DFT-HSE06 run on amorphous silicon-nitrogen-oxygen (40 at.% Si, 40 at.% N and 20 at.% O), nickel at an interstitial site (Ni_i), site average (remark: this method missed its lab check in oxides; a learned potential made the glass; often inside a band) finished: vertical charge transition level above the VBM, charge +1 to +2 = -0.36 eV, vertical transition level (+1 → +2), depth below the conduction band minimum = 5.05 eV
DFT-HSE06 run on amorphous tin-oxygen (33.3 at.% Sn and 66.7 at.% O), manganese substituting for tin (Mn_Sn), site average (remark: this method missed its lab check; a learned potential made the glass; only 1 of 6 sites gave a value) finished: vertical charge transition level above the VBM, charge 0 to -1 = 2.71 eV, vertical transition level (0 → -1), depth below the conduction band minimum = -0.33 eV
DFT-HSE06 run on amorphous lanthanum-oxygen (40 at.% La and 60 at.% O), nickel at an interstitial site (Ni_i), site average (remark: this method missed its lab check; a learned potential made the glass) finished: vertical charge transition level above the VBM, charge 0 to +1 = 2.31 eV, vertical transition level (0 → +1), depth below the conduction band minimum = 2.46 eV
DFT-HSE06 run on amorphous lanthanum-aluminum-oxygen (20 at.% La, 20 at.% Al and 60 at.% O), selenium substituting for aluminum (Se_Al), site average (remark: this method missed its lab check; a learned potential made the glass; only 3 of 6 sites gave a value) finished: vertical charge transition level above the VBM, charge +3 to +2 = 4.52 eV, vertical transition level (+3 → +2), depth below the conduction band minimum = 0.77 eV